transition-state theory on RPBE with rev-vdW-DF2's prefactor gives a single V adatom on bare RuAl(110) (remark: the same calculation in r2SCAN+rVV10 missed its lab check on barriers; functionals disagree on its spin) a single-path hopping rate in the second most favorable direction at 25 °C of 3.1e-06 s⁻¹, a single-path hopping rate in the second most favorable direction at 100 °C of 0.016 s⁻¹, a single-path hopping rate in the second most favorable direction at 250 °C of 270 s⁻¹ and a single-path hopping rate in the second most favorable direction at 400 °C of 59000 s⁻¹.
transition-state theory on PBEsol with r²SCAN+rVV10's prefactor predicts that a single Ti adatom on W(100) (remark: the same calculation in r2SCAN+rVV10 missed its lab check on barriers) has a single-path hopping rate in the second most favorable direction at 25 °C of 2.4e-08 s⁻¹, a single-path hopping rate in the second most favorable direction at 100 °C of 0.00028 s⁻¹, a single-path hopping rate in the second most favorable direction at 250 °C of 12 s⁻¹ and a single-path hopping rate in the second most favorable direction at 400 °C of 4500 s⁻¹.